First-principles data

Within PBE, ordered LiTa0.5Nb0.5O3 [R3] (remark: doubtful: the result may have an error that comes from the set-up or the analysis) is found to have an effective mass of electrons of 1.40 m_e.

BaSr4Ta2Nb2O15 [P3m1] was studied in r2SCAN, where its mean atomic volume equals 14 Å3/atom.